PBEsol run on orthorhombic YSiNO2 (Imma, orthorhombic) finished: formation energy = -2.5 eV per atom
TPSS run on Sc2CoNiZn2 (Pmna) (remark: doubtful: it includes the strain energy of another functional's geometry) finished: formation energy = -0.4 eV per atom